At the r2SCAN level, orthorhombic Rb₅ZnGeBr₃ (Cmcm) shows an enthalpy of formation of -1.20 eV per atom.